Computed values

monoclinic HfO2 [P21/c], Mg on Hf's site next to Sn on Hf's site, charge -1, spin 1/2, about C1 symmetry, nucleus: Sn with 7 O at 2.04 to 2.36 Å, part of the defect, 2.21 Å from the atom with the most spin
functional: HSE06 hybrid DFT
remark: this charge is never the stable one; the isotropic part lacks core polarization
smallest-magnitude principal value of the ¹¹⁹Sn hyperfine tensor: 109 MHz
principal ¹¹⁹Sn hyperfine coupling constant of intermediate magnitude: 115 MHz
tin-119 hyperfine tensor eigenvalue with the largest absolute value: 126 MHz